Computed values

bare Cu2O(111), surface Cu atom (bonded to O; 1.1 Å below the adsorbate-free surface's top heavy atom; one of 4 alike) beside reacted 1,3-dimethylimidazol-2-ylidene (turned into C5H8N2O (with O from the slab, with no bond to the surface)), coverage 0.81 per nm² / HSE06 ΔSCF on r2SCAN+rVV10 geometries (remark: its lab check passed, but had no case like this; another termination may be more stable; the surface is metastable, as it has a lower form; includes a rearrangement of the slab; other products may be lower; less sure for a transition metal in a compound) / Cu 2p3/2 chemical shift referenced to the substrate's own Cu 2p3/2 line 0.19 eV